According to SevenNet-0 (machine-learned potential), hexagonal Ru3Mo2Nb (P-6m2) has an enthalpy of formation of -0.03 eV per atom.

At the HSE level, trigonal Hg2MgSTe2 (P3m1) (remark: doubtful: it includes the strain energy of another functional's geometry) shows an enthalpy of formation of -0.57 eV per atom.

According to SOGGA, tetragonal MoSrCO2 (P4/mmm) has an enthalpy of formation of -1.29 eV per atom.

According to r²SCAN, La3HgO (Pm-3m) has an enthalpy of formation of -1.52 eV per atom.

At the optB88-vdW level, In5SbTe9 (P31m) (remark: doubtful: it includes the strain energy of another functional's geometry) shows an enthalpy of formation of -0.21 eV per atom.

According to MS2, hexagonal Ga2TeS (P-6m2) (P3m1 ordered phase, 0% dissimilar pairs) (remark: doubtful: it includes the strain energy of another functional's geometry) has an enthalpy of formation of -0.45 eV per atom.

At the GGA-PBEsol level, tetragonal Zn12MoCr2 (I4/m) shows an enthalpy of formation of 0.16 eV per atom.

According to GGA-PBEsol, rhombohedral TiCr2MnSe6 (R3) has an enthalpy of formation of -0.62 eV per atom.